DFT results

compound & symmetry & functional & result \\
\hline
CoPt₂IrTe₆ & R3m, rhombohedral & r2SCAN+rVV10 & net spin moment 0.00 Bohr magnetons per atom \\
Ag₃GaI₄ & P1, triclinic & r2SCAN+rVV10 & V/N 32.4 Å3/atom \\